Computed values

According to r²SCAN, Mn at the coherent Ir(111)/Ru(0001) interface (substitutional Ir site, distance to interface 3.3 Å, area per solute atom 0.77 nm², surface unit cell ratio 1:1, rotation angle 0°, Ru strain 0.5% and 0.5%) (remark: not checked against measurements; an idealized interface, with no sites tried inside the Ru) has a segregation energy ΔE_seg from a bulk Ir substitutional site (negative if bound) of 0.03 eV.
At the RPBE level, W at the Ir(111)/TiN(001) coincidence interface (solute coverage 1 atom per 1.02 nm², 16:11 coincidence cell, 4.3° rotation, TiN strained 3.6% and 0.3%) (remark: not checked against measurements; an idealized interface, with no sites tried inside the TiN) shows a solute binding energy at the most stable site relative to a substitutional site in bulk Ir, negative if bound of -0.14 eV.